Computed values

formula & system & functional & remark & partial charge of the attacked titanium from Bader analysis [e] & atoms-in-molecules (AIM) net charge of the leaving oxygen [e] & Bader charge q of the attacking H from the incoming molecule [e] & Bader charge of the transferred hydrogen [e] \\
\hline
glassy TiO$_{2}$ & reaction Ti-O + H2 → Ti-H + H-O of one molecule with one Ti-O bond, reactant complex, one representative bond of original length 1.92 Å between the attacked Ti (bound to 6 O) and the leaving O (bound to 3 Ti, at 102° and 160° to the bond) & r2SCAN+rVV10 & a learned potential made the glass & 2.32 & -1.19 & 0.01 & 0.00 \\